- HfRe₂ (P6₃/mmc, #194): PET-MAD-S 1.6 (machine-learned potential) V/N 17.0 Å^3/atom
- ordered WS₁.₅Te₀.₂₅Se₀.₂₅ (Pm, #6): rev-vdW-DF2 formation energy per atom -0.78 eV per atom